{"compound": "orthorhombic As4Cd2SbTa", "space_group": "No. 25", "system": "arsenic-site selenium (next to 2 Cd and 2 Sb), 1 in 16", "method": "GGA-PBEsol", "remark": "doubtful: the cells may differ in a second way, such as a distortion that only some of them made, so their differences needn't come from the stated change", "average distance from the impurity site to the 4 nearest atoms [Å]": 2.855}
{"compound": "monoclinic Si7Sn", "space_group": "No. 8", "system": "silicon-site gallium (site 1 of 7), 7.14% Ga", "method": "GGA-PBEsol", "remark": "doubtful", "average distance from the impurity site to the 4 nearest atoms [Å]": 2.457}
{"compound": "Cu3AgI4", "space_group": "P-43m", "system": "Te substituting for I, 12.5% Te", "method": "GGA-PBEsol", "remark": "doubtful", "average distance from the impurity site to the 4 nearest atoms [Å]": 2.533, "volume change per atom [%]": -0.524}
{"compound": "monoclinic GeSi11", "space_group": "No. 8", "system": "silicon-site gallium (site 3 of 11), 1 in 33", "method": "GGA-PBEsol", "remark": "doubtful", "average distance from the impurity site to the 4 nearest atoms [Å]": 2.376}
{"compound": "Sn3Ge3N8", "space_group": "C2", "system": "Sb substituting for Ge (site 1 of 2), 1 in 6", "method": "r²SCAN", "remark": "doubtful", "average distance from the impurity site to the 4 nearest atoms [Å]": 2.031}
{"compound": "monoclinic AlCu2InO4", "space_group": "No. 10", "system": "oxygen-site arsenic (next to 2 Al, 1 Cu and 1 In), 25% As", "method": "DFT-LDA", "average distance from the impurity site to the 4 nearest atoms [Å]": 2.404, "volume change per atom [%]": 24.38}
{"compound": "monoclinic Ag2O4SiZn", "space_group": "No. 7", "system": "silicon-site germanium, 1 in 4", "method": "r²SCAN", "remark": "doubtful: two programs disagree under PBEsol", "average distance from the impurity site to the 4 nearest atoms [Å]": 1.763}
{"compound": "Li3NbS4", "space_group": "P-43m", "system": "Ga substituting for Li, 16.7% Ga", "method": "r²SCAN", "average distance from the impurity site to the 4 nearest atoms [Å]": 2.710, "volume change per atom [%]": 6.278}
{"compound": "SiGe", "space_group": "P-3m1", "system": "Ga substituting for Si (next to 4 Si), under -1.2% of biaxial strain in the (0001) plane, 6.25% Ga", "method": "GGA-PBEsol", "remark": "doubtful", "average distance from the impurity site to the 4 nearest atoms [Å]": 2.393}
{"compound": "cubic As4Ge3", "space_group": "No. 220", "system": "germanium-site aluminum, 1 in 12", "method": "r²SCAN", "average distance from the impurity site to the 4 nearest atoms [Å]": 2.488, "volume change per atom [%]": -0.080}
{"compound": "rhombohedral CdMg2O5Zn2", "space_group": "No. 160", "system": "zinc-site iron (site 2 of 2), 16.7% Fe", "method": "r²SCAN", "remark": "doubtful: the k-mesh, or the interpolation on it, may be too coarse", "average distance from the impurity site to the 4 nearest atoms [Å]": 1.950}
{"compound": "cubic Li3O4P", "space_group": "No. 218", "system": "lithium-site mercury, 1 in 12", "method": "GGA-PBEsol", "average distance from the impurity site to the 4 nearest atoms [Å]": 2.507, "volume change per atom [%]": 6.814}
{"compound": "SiO2", "space_group": "I-4m2", "system": "Ag substituting for Si (site 1 of 2), 10% Ag", "method": "GGA-PBEsol", "average distance from the impurity site to the 4 nearest atoms [Å]": 1.956, "volume change per atom [%]": 0.104}
{"compound": "BaSnZr2O6", "space_group": "Pmm2", "system": "Al substituting for Sn, 1 in 4", "method": "r²SCAN", "average distance from the impurity site to the 4 nearest atoms [Å]": 1.831, "volume change per atom [%]": 0.464}
{"compound": "tetragonal HfO4Zr", "space_group": "No. 115", "system": "zirconium-site titanium, 1 in 4", "method": "GGA-PBE", "average distance from the impurity site to the 4 nearest atoms [Å]": 1.892}
{"compound": "rhombohedral Al2NP", "space_group": "No. 160", "system": "phosphorus-site sulfur, 12.5% S", "method": "GGA-PBE", "remark": "doubtful: the k-mesh, or the interpolation on it, may be too coarse", "average distance from the impurity site to the 4 nearest atoms [Å]": 2.347}
{"compound": "cubic O4SiTi", "space_group": "No. 216", "system": "titanium-site antimony, 1 in 4", "method": "GGA-PBEsol", "average distance from the impurity site to the 4 nearest atoms [Å]": 1.978}
{"compound": "monoclinic H2Li2O5Se", "space_group": "No. 4", "system": "lithium-site mercury (site 1 of 2), 25% Hg", "method": "GGA-PBEsol", "average distance from the impurity site to the 4 nearest atoms [Å]": 2.584, "volume change per atom [%]": 4.685}
{"compound": "rhombohedral CGeSi2", "space_group": "No. 160", "system": "carbon-site phosphorus, 1 in 7", "method": "GGA-PBEsol", "average distance from the impurity site to the 4 nearest atoms [Å]": 2.370}
{"compound": "orthorhombic ClCuGaP", "space_group": "No. 24", "system": "gallium-site silicon, 12.5% Si", "method": "GGA-PBE", "average distance from the impurity site to the 4 nearest atoms [Å]": 2.181, "volume change per atom [%]": 4.619}
{"compound": "trigonal Al2CaSi2", "space_group": "No. 164", "system": "silicon-site gallium, 8.33% Ga", "method": "GGA-PBEsol", "remark": "doubtful", "average distance from the impurity site to the 4 nearest atoms [Å]": 2.570}
{"compound": "hexagonal CdS", "space_group": "No. 186", "system": "cadmium-site boron (site 1 of 4), 12.5% B", "method": "GGA-PBE", "average distance from the impurity site to the 4 nearest atoms [Å]": 2.470, "volume change per atom [%]": -2.414}
{"compound": "monoclinic Rb2Se4Te", "space_group": "No. 12", "system": "tellurium-site niobium, 25% Nb", "method": "r²SCAN", "average distance from the impurity site to the 4 nearest atoms [Å]": 2.511, "volume change per atom [%]": 2.842}
{"compound": "tetragonal AgBr2Cu", "space_group": "No. 115", "system": "bromine-site tellurium, 1 in 16", "method": "GGA-PBEsol", "remark": "doubtful", "average distance from the impurity site to the 4 nearest atoms [Å]": 2.537}